Simulation summary

hexagonal Y5La4Ba (P-6m2) by PBE => calculated density 5.22 g cm⁻³, E_hull (compound itself excluded from the hull) 53 meV per atom, atomisation energy per atom 3.93 eV atom⁻¹, D(E_F) 1.68 per eV per atom
tetragonal Sc2PoO2 (I4/mmm) by r²SCAN+rVV10 => calculated density 6.59 g cm⁻³, E_hull (compound itself excluded from the hull) 35 meV per atom, atomisation energy per atom 6.26 eV atom⁻¹
monoclinic AuO (C2/m) by r2SCAN => calculated density 11.09 g cm⁻³, E_hull (compound itself excluded from the hull) 39 meV per atom, atomisation energy per atom 3.21 eV atom⁻¹
LiScAu2 (Fm-3m) by r²SCAN+rVV10 => calculated density 10.79 g cm⁻³, E_hull (compound itself excluded from the hull) 14 meV per atom, atomisation energy per atom 4.05 eV atom⁻¹, D(E_F) 0.57 per eV per atom
orthorhombic Al3ZnAs3I2 (C2221) by r²SCAN+rVV10 => calculated density 4.28 g cm⁻³, E_hull (compound itself excluded from the hull) 23 meV per atom, atomisation energy per atom 3.38 eV atom⁻¹
tetragonal Zn2AuRh (I4/mmm) by r2SCAN => calculated density 12.52 g cm⁻³, atomisation energy per atom 3.32 eV atom⁻¹, D(E_F) 0.223 per eV per atom
orthorhombic Ag4Dy3Ge4 (Immm) by r2SCAN => calculated density 9.16 g cm⁻³, E_hull (compound itself excluded from the hull) 18 meV per atom, D(E_F) 0.21 per eV per atom
orthorhombic Pd2Ba2H (Amm2) by r2SCAN => calculated density 6.65 g cm⁻³, E_hull (compound itself excluded from the hull) 111 meV per atom, atomisation energy per atom 3.43 eV atom⁻¹, D(E_F) 0.22 per eV per atom